First-principles data

CaZrIr2 (space group P4/mmm), (001)-plane biaxial strain: -1.5% by DFT (PBEsol) (remark: doubtful) -> density of states within about 0.2 eV of the Fermi energy 0.352 states/eV per atom, Fermi velocity averaged over the Fermi surface 6.412 10⁵ m/s
Ti4ZrN4 (space group I4/m), -3% biaxial strain in the (001) plane by r2SCAN+SOC (remark: doubtful: the average over energy may be far from the value at the Fermi level itself, and can even change the other way) -> density of states within about 0.2 eV of the Fermi energy 0.482 states/eV per atom
L12 PtCu3, under uniaxial strain of +2% in the [110] direction by DFT (PBEsol) -> density of states within about 0.2 eV of the Fermi energy 0.481 states/eV per atom, Fermi velocity averaged over the Fermi surface 5.594 10⁵ m/s, strain energy 2.458 meV atom⁻¹, longitudinal stress in uniaxial tension (+) or compression (−) 3.141 GPa
Hf6O (space group P-31m) by DFT (PBEsol) -> density of states within about 0.2 eV of the Fermi energy 0.537 states/eV per atom
Ni4Cu3 (space group R3) by PBEsol+SOC -> density of states within about 0.2 eV of the Fermi energy 1.129 states/eV per atom, largest local spin magnetic moment μ_spin 0.342 Bohr magnetons, maximum absolute m_orb over all atomic sites 0.029 Bohr magnetons
YHfB4 (space group P6/mmm) by HSE12 -> density of states within about 0.2 eV of the Fermi energy 0.171 states/eV per atom, G_Hill 225.4 GPa, aggregate Young's modulus Y (VRH) 500.8 GPa, second-order elastic constant C11 536.0 GPa, second-order elastic constant C12 39.49 GPa, second-order elastic constant C13 86.89 GPa
VMnIrPt (space group Pmmm) by PBEsol+SOC (remark: doubtful) -> density of states within about 0.2 eV of the Fermi energy 0.664 states/eV per atom, largest local spin magnetic moment μ_spin 2.227 Bohr magnetons, maximum absolute m_orb over all atomic sites 0.066 Bohr magnetons
TaRuIrCu (space group Pmmm) by DFT (PBEsol) -> density of states within about 0.2 eV of the Fermi energy 0.892 states/eV per atom, Fermi velocity averaged over the Fermi surface 2.835 10⁵ m/s
ScTiPtGa (space group P4mm) by DFT (PBEsol) -> density of states within about 0.2 eV of the Fermi energy 0.894 states/eV per atom, Fermi velocity averaged over the Fermi surface 2.543 10⁵ m/s, G_Hill 60.36 GPa, aggregate Young's modulus Y (VRH) 157.0 GPa, second-order elastic constant C11 183.1 GPa, second-order elastic constant C12 84.88 GPa
Sr2Au3Si (space group R-3m) by HISS -> density of states within about 0.2 eV of the Fermi energy 0.336 states/eV per atom
B2 TiRu (space group Pm-3m) by vdW-DF-cx -> density of states within about 0.2 eV of the Fermi energy 0.262 states/eV per atom, Fermi velocity averaged over the Fermi surface 6.816 10⁵ m/s
ZnAl2B6 (space group P6/mmm), cell parameters taken from MgAl2B6 by optB86b-vdW -> density of states within about 0.2 eV of the Fermi energy 0.104 states/eV per atom
RuAl2 (space group Cmcm) by TASK -> density of states within about 0.2 eV of the Fermi energy 0.302 states/eV per atom
MoAgNi2 (space group I-4m2) by BEEF-vdW -> density of states within about 0.2 eV of the Fermi energy 1.210 states/eV per atom, Fermi velocity averaged over the Fermi surface 2.076 10⁵ m/s
Ta2NbSi6 (space group C222) by MS-B86bl -> density of states within about 0.2 eV of the Fermi energy 0.339 states/eV per atom
MgZrRh (space group P4/nmm) by r2SCAN+SOC -> density of states within about 0.2 eV of the Fermi energy 0.509 states/eV per atom
HfNbMo2N4 (space group P2/m) by AM05 -> density of states within about 0.2 eV of the Fermi energy 0.405 states/eV per atom
Ga4AlN2As3 (space group R3m), cell parameters taken from Ga4AlN2P3 by r2SCAN+SOC -> density of states within about 0.2 eV of the Fermi energy 0.079 states/eV per atom
Ti2Cu2InGa (space group P-6m2) by r2SCAN meta-GGA -> density of states within about 0.2 eV of the Fermi energy 0.869 states/eV per atom, isotropically averaged Drude plasma energy 4.068 eV, basal-plane Drude plasma energy ħω_p 2.872 eV, free-carrier plasma energy in the c direction 5.757 eV, direction-averaged ρλ 10.22 10⁻¹⁶ Ω m², ρ_0λ within the basal plane 19.54 10⁻¹⁶ Ω m²
Mg3Sc2Os (space group P4/mmm) by r2SCAN+SOC -> density of states within about 0.2 eV of the Fermi energy 0.381 states/eV per atom
HfTiMnNi (space group P4mm) by r2SCAN+rVV10 -> density of states within about 0.2 eV of the Fermi energy 0.648 states/eV per atom, Fermi velocity averaged over the Fermi surface 3.503 10⁵ m/s
InPSnS (space group R3m) by AM05 -> density of states within about 0.2 eV of the Fermi energy 0.175 states/eV per atom, Fermi velocity averaged over the Fermi surface 4.996 10⁵ m/s
Heusler TiFe2Sn (space group Fm-3m), applied [001]–[110] shear of +5.4% by PBEsol+SOC -> density of states within about 0.2 eV of the Fermi energy 0.269 states/eV per atom, Fermi velocity averaged over the Fermi surface 1.553 10⁵ m/s
TiRuNiZn (space group Pmmm), on the lattice of ScRuNiZn by rSCAN (remark: doubtful) -> density of states within about 0.2 eV of the Fermi energy 0.275 states/eV per atom